{"compound": "TiAg3", "space_group": "P63/mmc", "method": "PBEsol", "Poisson's ratio ν_H in the Hill approximation": 0.361, "polycrystalline P-wave velocity [km/s]": 4.294, "speed of sound (shear waves, polycrystal) [km/s]": 2.001, "Debye temperature Θ_D from the average sound velocity [K]": 262.6}
{"compound": "LiVF6", "space_group": "Fm-3m", "method": "r2SCAN", "unit-cell edge length a [Å]": 7.566, "crystal density [g/cm3]": 2.636, "⟨d_NN⟩ [Å]": 1.807}